Rh(111) surface under thermal ALD of Rh with RhH(PF3)4, NH3 and H2 supplied in turn, doses: 10 Pa for 2 s then 100 Pa for 10 s then 100 Pa for 10 s, with 5 s purges by a mean-field microkinetic model on rev-vdW-DF2 (worse than guessing on published processes) (remark: this model missed its lab check; no growth of Rh, with solid Rh2P favoured; that may be false, as this functional puts deposition too far uphill; the precursor alone deposits more if its residues can form a compound; a gap in growth may be false, as a full layer can jam in the model) => net growth per cycle (GPC) of Rh at 300 °C 0.011 atoms/nm²